Computed values

1. Sc2TiNbO7 (Cm): DFT-r2SCAN mean distance from the Ti site to its 5 nearest neighbours 1.950 Å